Formula & Symmetry & System & Method & Remark & ²⁹Si principal hyperfine coupling constant (smallest in magnitude) [MHz] & Middle principal silicon-29 HFC value by magnitude [MHz] & Largest-magnitude principal value of the ²⁹Si hyperfine tensor [MHz] \\
\hline
4H-SiC & P6₃mc, No. 186 & O–Ti complex (O_C–Ti_Si), 4H polytype, charge -1, spin 1/2, on the hexagonal site of C and the quasi-cubic site of Si, about Cs symmetry, nucleus: Si with 4 C at 1.84 to 1.89 Å, 3.32 Å from the atom with the most spin, mean of 2 alike & HSE06 & the isotropic part lacks core polarization & -15.6 & -16.2 & -19.9 \\